Calculated properties

Calculations on Au2AgSn [Fm-3m] with r2SCAN yield a Re εr at 633 nm wavelength of -14 and an imaginary permittivity ε″ at 633 nm of 38.
With r2SCAN, we obtain for Au4Nb [I4/mmm, No. 139] a Re εr at 633 nm wavelength of -9.8 and an imaginary permittivity ε″ at 633 nm of 15.
Calculations on Pd2ScLaGe2 [P-3m1, No. 164] with r2SCAN yield a Re εr at 633 nm wavelength of 3.4 and an imaginary permittivity ε″ at 633 nm of 12.
With r2SCAN, we obtain for AuMgSb [F-43m, No. 216] a Re εr at 633 nm wavelength of 13 and an imaginary permittivity ε″ at 633 nm of 12.
Calculations on Mg4In4Sn5 [I4/m] with r2SCAN yield a Re εr at 633 nm wavelength of -37 and an imaginary permittivity ε″ at 633 nm of 23.
With r2SCAN, we obtain for La2Au4GaGe3 [P-4m2] a Re εr at 633 nm wavelength of 3.0 and an imaginary permittivity ε″ at 633 nm of 20.
With r2SCAN, we obtain for Heusler InMnAu2 a Re εr at 633 nm wavelength of -10 and an imaginary permittivity ε″ at 633 nm of 14.
Calculations on CaMoNiP2 [I-4m2] with r2SCAN yield a Re εr at 633 nm wavelength of 5.9 and an imaginary permittivity ε″ at 633 nm of 17.
Calculations on PdBaGe3 [I4mm, No. 107] with r2SCAN yield a Re εr at 633 nm wavelength of 2.2 and an imaginary permittivity ε″ at 633 nm of 15.
With r2SCAN, we obtain for Hf2LaN3 [P-3m1, No. 164] a Re εr at 633 nm wavelength of -6.9 and an imaginary permittivity ε″ at 633 nm of 3.9.
With r2SCAN, we obtain for Zn5Cu7Sr [Imm2, No. 44] a Re εr at 633 nm wavelength of -18 and an imaginary permittivity ε″ at 633 nm of 12.
With r2SCAN, we obtain for Mo8VTa3 [Immm, No. 71] a Re εr at 633 nm wavelength of 0.41 and an imaginary permittivity ε″ at 633 nm of 26.
With r2SCAN, we obtain for GaPd2Ca5 [I4/mcm, No. 140] a Re εr at 633 nm wavelength of -8.4 and an imaginary permittivity ε″ at 633 nm of 12.
Calculations on Au2La4N [Cmce, No. 64] with r2SCAN yield a Re εr at 633 nm wavelength of -4.2 and an imaginary permittivity ε″ at 633 nm of 12.
With r2SCAN, we obtain for Co4CaP2 [P4_2/mnm, No. 136] a Re εr at 633 nm wavelength of -3.5 and an imaginary permittivity ε″ at 633 nm of 20.
With r2SCAN, we obtain for ZnCuY2 [Fm-3m, No. 225] a Re εr at 633 nm wavelength of -1.0 and an imaginary permittivity ε″ at 633 nm of 12.
With r2SCAN, we obtain for Zn2Cu2Sr [I4/mmm, No. 139] a Re εr at 633 nm wavelength of -20 and an imaginary permittivity ε″ at 633 nm of 13.
With r2SCAN, we obtain for Au2Cu3Si [Cm, No. 8] a Re εr at 633 nm wavelength of -12 and an imaginary permittivity ε″ at 633 nm of 16.
With r2SCAN, we obtain for Bi3Pd12Sb [P4/mmm, No. 123] a Re εr at 633 nm wavelength of -7.1 and an imaginary permittivity ε″ at 633 nm of 35.
With r2SCAN, we obtain for Ni4YSi [Cmmm, No. 65] a Re εr at 633 nm wavelength of -7.4 and an imaginary permittivity ε″ at 633 nm of 17.
With r2SCAN, we obtain for Pd2AuAl2 [P4/mbm] a Re εr at 633 nm wavelength of 0.42 and an imaginary permittivity ε″ at 633 nm of 12.
Calculations on Ni2MgAs [Cmcm, No. 63] with r2SCAN yield a Re εr at 633 nm wavelength of -3.2 and an imaginary permittivity ε″ at 633 nm of 16.
With r2SCAN, we obtain for ZrKS2 [R-3m, No. 166] a Re εr at 633 nm wavelength of 3.3 and an imaginary permittivity ε″ at 633 nm of 0.51.
With r2SCAN, we obtain for Ir2Rh5Mn [I4/mmm, No. 139] a Re εr at 633 nm wavelength of -24 and an imaginary permittivity ε″ at 633 nm of 38.
With r2SCAN, we obtain for Al2Pt2Pd [P4/mbm, No. 127] a Re εr at 633 nm wavelength of -2.3 and an imaginary permittivity ε″ at 633 nm of 17.
Calculations on Ga2Ni2Ge [P-3m1, No. 164] with r2SCAN yield a Re εr at 633 nm wavelength of -1.5 and an imaginary permittivity ε″ at 633 nm of 22.
Calculations on RhPt3Te8 [C2/m, No. 12] with r2SCAN+rVV10 yield a Re εr at 633 nm wavelength of -0.17 and an imaginary permittivity ε″ at 633 nm of 28.
Calculations on InRuLa [Pnma, No. 62] with r2SCAN yield a Re εr at 633 nm wavelength of 1.5 and an imaginary permittivity ε″ at 633 nm of 23.
With r2SCAN, we obtain for PtPd6Mg [Fm-3m, No. 225] a Re εr at 633 nm wavelength of -15 and an imaginary permittivity ε″ at 633 nm of 13.
With r2SCAN, we obtain for Ca2NiAl3 [P63/mmc] a Re εr at 633 nm wavelength of -3.1 and an imaginary permittivity ε″ at 633 nm of 21.
With r2SCAN, we obtain for ZrY5N6 [C2/m, No. 12] a Re εr at 633 nm wavelength of 4.0 and an imaginary permittivity ε″ at 633 nm of 0.28.
Calculations on ZnNbTi [P4/nmm, No. 129] with r2SCAN yield a Re εr at 633 nm wavelength of -9.5 and an imaginary permittivity ε″ at 633 nm of 23.